Computed values

Crystal & Space group & Functional & Result \\
\hline
CsNaHgTe$_2$ & No. 119 & TASK & CBM effective mass 0.22 m_0 \\
CsHgInBr$_6$ & No. 149 & PBEsol & calculated E$_{gap}$ 2.26 eV \\